DFT results

formula; symmetry; system; method; remark; result
monoclinic HfO2(-111) hydroxylated to 2.3 bridged and 2.3 terminal OH groups/nm²; -; "O atom (in C5CrO5; bonded to C; O-C 1.15 Å) of the adsorbed product of the step Cr(CO)6 → Cr(CO)5* + CO, surface coverage 0.76 nm⁻²"; r2SCAN on r2SCAN+rVV10 geometries; the product may have lower forms; atoms-in-molecules (AIM) charge on O in the ground state -1.16 e
amorphous SiO2 with 4.1 OH per nm²; -; "surface O atom (bonded to H and Si, and to Zr of the adsorbate; 0.6 Å below the adsorbate-free surface's top heavy atom) beside the adsorbed product of the step O-H* + (O)2Zr(NMe2)2* → (O)3Zr(NMe2)* + HNMe2 (earlier: Zr(NMe2)4 binds at O-H and loses NMe2 as HNMe2, then the grafted group loses NMe2 as HNMe2 to another O-H), coverage 0.69 per nm²"; r2SCAN on r2SCAN+rVV10 geometries; "one small patch, and a learned potential made the glass; the surface is metastable, as it has a lower form; the product may have lower forms"; "atoms-in-molecules (AIM) charge on O in the ground state -1.49 e; net Bader charge of the core-ionized oxygen atom, core-hole charge included -0.90 e"
rutile TiO2; P42/mnm; Hg on Ti's site, charge -2; r2SCAN; -; "2-atom average of the O net atomic charge (Bader) at 2.1 Å from the defect center -1.08 e; 4-atom average of the O net atomic charge (Bader) at 2.3 Å from the defect center -1.09 e; 2-atom average of the Ti net atomic charge (Bader) at 3.0 Å from the defect center 2.31 e; O Bader charge (one atom, 3.4 Å from the defect center) -1.19 e; 3-atom average of the O net atomic charge (Bader) at 3.5 Å from the defect center -1.18 e; 4-atom average of the Ti net atomic charge (Bader) at 3.6 Å from the defect center 2.31 e"
cubic yttrium oxide; -; vacancy-Al pair (Va_O–Al_Y), -2 charge state, on the yttrium site with 6 oxygen neighbors between 2.25 and 2.33 Å; r2SCAN; the vacancy's electrons may be shared out unevenly; "O Bader charge (one atom, 2.3 Å from the defect center) -1.59 e; O Bader charge (one atom, 2.4 Å from the defect center) -1.58 e; O Bader charge (one atom, 2.8 Å from the defect center) -1.45 e; O Bader charge (one atom, 2.9 Å from the defect center) -1.45 e; Bader charge on a single Y atom at 3.0 Å from the defect centre, the lower of 2 distinct values there 1.93 e; Bader charge of one Y atom 3.0 Å from the defect center (higher value of the 2 types at that distance) 2.08 e"
beta-gallium oxide; C2/m; Zn-Si pair (Zn_Ga–Si_Ga), 0 charge state, on the gallium site with 4 oxygen neighbors between 1.84 and 1.87 Å; r2SCAN; -; "Bader charge of one O atom 3.0 Å from the defect center (higher value of the 2 types at that distance) -1.30 e; O Bader charge (one atom, 3.3 Å from the defect center) -1.29 e; O Bader charge (one atom, 3.6 Å from the defect center) -1.30 e; Ga Bader charge (one atom, 3.6 Å from the defect center) 1.99 e; Ga Bader charge (one atom, 4.2 Å from the defect center) 2.00 e; 2-atom average of the Ga net atomic charge (Bader) at 4.5 Å from the defect center 1.92 e"
bare In0.5Ga0.5As(110); -; O atom (bonded to H and O, and to Ga of the surface) of intact adsorbed H2O2, coverage 0.69 per nm²; r2SCAN on r2SCAN+rVV10 geometries; "the alloy is an ordered stand-in; at best metastable, as a reacted form is lower; less sure, as electrons probably drifted into a level that the hole pulls down"; "net Bader charge of the core-ionized oxygen atom, core-hole charge included -0.53 e; Bader electrons gained by the adsorbate upon core-hole creation (overestimates the charge transfer) 0.57"
adsorbate-free hexagonal La2O3(0001); -; "surface O atom (bonded to 3 La, and to Si of the adsorbate; 0.5 Å above the adsorbate-free surface's top heavy atom) beside reacted Si2H6 (split into SiH3 (on O) and SiH3 (on La)), surface coverage 0.83 nm⁻²"; r2SCAN on r2SCAN+rVV10 geometries; other products may be lower; atoms-in-molecules (AIM) charge on O in the ground state -1.58 e
clean α-Al2O3(0001) slab; -; "surface O atom (bonded to 3 Al, and to W of the adsorbate; 0.2 Å below the adsorbate-free surface's top heavy atom; one of 2 alike) beside the adsorbed product of the step WF5* → WF4* + F* (earlier: WF6 dissociates at its bond to F), surface coverage 0.73 nm⁻²"; r2SCAN on r2SCAN+rVV10 geometries; the product may have lower forms; "atoms-in-molecules (AIM) charge on O in the ground state -1.51 e; net Bader charge of the core-ionized oxygen atom, core-hole charge included -0.91 e; spread of the O 1s initial-state shifts across like atoms (highest minus lowest) 0.05 eV"
monoclinic zirconia; P21/c; F-Ga pair (F_i–Ga_Zr), charge 0, on the O site with 3 Zr at 2.05 to 2.16 Å, atom: O with 1 Ga at 2.00 Å and 3 Zr at 2.23 to 2.36 Å, 2.0 Å from the defect; r2SCAN; -; "QTAIM atomic charge of O in the ground state -1.35 e; Δq_Bader(O) relative to the pristine bulk 0.01 e"
rhombohedral perovskite lanthanum aluminate; -; H-Sr pair (H_i–Sr_La), net charge 0 e; r2SCAN; -; "O Bader charge (one atom, 1.8 Å from the defect center) -1.49 e; O Bader charge (one atom, 1.9 Å from the defect center) -1.56 e; O Bader charge (one atom, 2.3 Å from the defect center) -1.57 e; O Bader charge (one atom, 2.6 Å from the defect center) -1.56 e; Al Bader charge (one atom, 2.6 Å from the defect center) 2.51 e; Al Bader charge (one atom, 2.7 Å from the defect center) 2.52 e"
c-indium oxide; -; F-Zr pair (F_i–Zr_In), charge 0, on the In site with 6 O at 2.13 to 2.23 Å, atom: O with 1 Zr at 2.07 Å, 3 In at 2.08 to 2.61 Å and 1 F at 2.39 Å, 2.1 Å from the defect; r2SCAN; -; "QTAIM atomic charge of O in the ground state -1.29 e; Δq_Bader(O) relative to the pristine bulk 0.00 e"
bare Ir(111); -; "O atom (in C5H7CuO2; bonded to C and Cu; one of 2 alike) of the adsorbed product of the step Cu(acac)2 → Cu(acac)* + acac*, coverage 0.98 per nm²"; r2SCAN on r2SCAN+rVV10 geometries; the product may have lower forms; "atoms-in-molecules (AIM) charge on O in the ground state -1.17 e; net Bader charge of the core-ionized oxygen atom, core-hole charge included -0.73 e; Bader electrons gained by the adsorbate upon core-hole creation (overestimates the charge transfer) 0.73"
hydroxylated wurtzite ZnO(10-10) with 3.0 terminal OH, 3.0 bridging OH and 3.0 H2O per nm²; -; "surface O atom (bonded to Zn, and to Si of the adsorbate; accepting 2 H bonds from O; 0.1 Å above the adsorbate-free surface's top heavy atom) beside the adsorbed product of the step O-H* + SiH2(NEt2)2 → O-SiH2(NEt2)* + HNEt2, surface coverage 0.75 nm⁻²"; r2SCAN on r2SCAN+rVV10 geometries; the product may have lower forms; "atoms-in-molecules (AIM) charge on O in the ground state -1.50 e; net Bader charge of the core-ionized oxygen atom, core-hole charge included -0.90 e"
ordered Hf0.5Zr0.5O2; Pc; Ta-Al pair (Ta_Hf–Al_Zr), polar orthorhombic phase, alternating Hf/Zr (001) layers, charge state 0; r2SCAN; -; "O Bader charge (one atom, 2.8 Å from the defect center) -1.32 e; O Bader charge (one atom, 3.2 Å from the defect center) -1.31 e; O Bader charge (one atom, 3.3 Å from the defect center) -1.39 e; O Bader charge (one atom, 3.7 Å from the defect center) -1.41 e; Bader charge on a single O atom at 3.9 Å from the defect centre, the lower of 2 distinct values there -1.38 e; Bader charge of one O atom 3.9 Å from the defect center (higher value of the 2 types at that distance) -1.30 e"